We ran GGA-PBEsol on gallium arsenate (space group I-4) (on the lattice of GaVO4) and found that its mean distance to the nearest neighbour is 1.736 Å.